4H-SiC, O–F complex (O_i–F_i), 4H polytype, charge +1, on the C site with 4 Si at 1.88 to 1.90 Å, atom: C with 1 O at 1.40 Å, 1 F at 1.46 Å and 2 Si at 1.87 Å, 1.4 Å from the defect | DFT (r2SCAN) | QTAIM atomic charge of C in the ground state: -0.26 e | Bader charge difference Δq of C (defective minus pristine crystal): 2.47 e
polar o-Hf0.5Zr0.5O2 with 9.38% of the cations replaced by Pb and 4.69% of the O sites left vacant as compensation, no applied stress, one SQS realization with cell contents Zr15Hf14Pb3O61 | hybrid DFT (HSE06) (remark: not checked against measurements) | average high-frequency dielectric constant ε∞: 4.67
interstitial H in amorphous In-Ga-Zn-O with an In:Ga:Zn atomic ratio of 1:3:2, 168-atom supercell, sample 1 | HSE06 (relaxed in HSE06) + transition-state theory with r2SCAN prefactors (remark: a learned potential made the glass; the activation energy is too high, to judge by measurements) | Ea of defect diffusion in charge state +1, 100–400 °C: 1.39 eV | lg(D0 / cm² s⁻¹), charge state +1, Arrhenius fit over 100–400 °C: -1.0
OH-terminated amorphous SiO2 (4.1 OH nm⁻²), etch step (*O)Si(OH)3 + H2O(g) + H2O(g) → *OH + H2O(g) + Si(OH)4(g) (H2O breaking the last Si-O back bond, with a second H2O as the proton's relay; once the site has reacted with 2 H2O), surface Si with pre-reaction bonds to O of 1.61, 1.61, 1.63 and 1.65 Å, of which the 1.63 Å one breaks, lateral cell area 1.45 nm² | r2SCAN+rVV10 (remark: one patch of a glass that a learned potential made; one site of one small amorphous model; the surface is metastable, as it has a lower form) | final-state length of the newly formed O–H bond: 0.98 Å
amorphous InGaZnO4 surface with an OH density of 6.9 nm⁻², reaction Ru(tmm)(CO)3 → Ru(tmm)(CO)2* + CO (Ru(tmm)(CO)3 = tricarbonyl(trimethylenemethane)ruthenium) at a full inhibitor layer of (dimethylamino)trimethylsilane (bound by SiMe3(NMe2) + H* → SiC3H9* + C2H7N; 3.4 per nm²), surface cell area 1.16 nm² | rev-vdW-DF2//r2SCAN+rVV10 (remark: not checked against measurements; a structure isn't fully relaxed; from a constrained structure, not a true saddle; one patch of a glass that a learned potential made; the slab has a lower form) | saddle-point energy relative to the isolated reactants: 3.58 eV | ETS − EIS, with the adsorbed state as initial state (IS): 3.95 eV | inhibitor-induced shift in transition-state energy (inhibited minus uninhibited surface, each at its best site): 2.65 eV
diamond cubic Si in Fd-3m, S on Si's site, charge +1, spin 1/2, about C3v symmetry, nucleus: Si with 4 Si at 2.35 to 2.37 Å, 3.76 Å from the atom with the most spin, mean of 6 alike | hybrid DFT (HSE06) | net unpaired spin inside the atomic Voronoi polyhedron: 0.009 electrons | Ns↑ − Ns↓ in the atom's PAW sphere: 0.001 electrons | p contribution to the site's PAW-sphere spin magnetisation: 0.001 electrons
TiF adsorbed on Si-terminated C54 TiSi2(111) with 8.8 × 10¹⁴ atoms/cm² of predeposited Si, supercell area of 1.36 nm² | rev-vdW-DF2 (remark: this method missed its lab check on clean surfaces) | ΔEf (vs. Ti(s), HF(g), H2(g)): -2.52 eV | coverage-induced change in adsorption energy from the clean surface (positive if weaker): -0.15 eV
ion-pair production in the gas phase (e + PtF5 → PtF4⁺ + F⁻ + e) | B2GP-PLYP-D3(BJ)//ωB97X-D3(BJ) (remark: not checked against measurements) | thermochemical threshold at 0 K: 10.37 eV
hydroxylated α-Al2O3(0001) slab carrying 15.3 bridging OH groups per square nanometer of surface, C atom (in C5H5Ru; bonded to H, 2 C and Ru; one of 5 alike) of the adsorbed product of the step O-H* + RuCp2 → O-Ru(C5H5)* + CpH, adsorbed at a surface density of 0.73 × 10¹⁴ per cm² | PBEsol ΔSCF on r2SCAN+rVV10 geometries (remark: not checked against measurements; the product may have lower forms) | core-level C 1s binding-energy shift (relative to C bonded to H, 2 C and Ru in gaseous RuCp2): -1.53 eV
amorphous indium zinc oxide (2:1 In:Zn) with one O replaced by N, at the oxygen site with four indium nearest neighbours at 2.07, 2.15, 2.23 and 2.52 Å prior to defect formation | DFT (r2SCAN) (remark: a learned potential made the glass; not checked against measurements, and a related check on crystals missed; one site in one model) | ΔE for filling V_O with ½N2 (q = 0 → -1, EF = E_CBM, negative if favorable): 1.45 eV | ΔE for filling V_O with ½N2 (q = +2 → -1, EF = E_CBM, negative if favorable): 1.55 eV
MeCp-covered Rh(211), supercell area of 1.78 nm² | r2SCAN+rVV10//rev-vdW-DF2 (remark: not checked against measurements; a forced packing, past saturation; the slab's lower magnetic state isn't used) | integral formation energy per adsorbate at 3.9 nm⁻², CH4(g)/H2(g) references: 5.72 eV | integral formation energy per adsorbate at 4.5 nm⁻², CH4(g)/H2(g) references: 6.07 eV
oxygen vacancy in a stack of a-HfO2 between two Ti3AlC(001) electrodes, interface 1, a-HfO2 side, 6.1 Å from the electrode's surface plane, site bonded to 3 Hf, 7.2×10¹³ /cm² | LAK (remark: one site in one model; not checked against measurements) | defect formation energy for electrons exchanged with the electrode Fermi level, with respect to O2 molecules: 6.44 eV | energy to transfer this site's O into an inner interstitial site of the electrode (negative if energetically favourable): 2.37 eV | energy change on transferring O from this site to a pre-existing C vacancy in the gate metal (negative if favorable): 0.98 eV | reaction energy for moving this site's oxygen atom to the nearer interface (negative = exothermic): 1.73 eV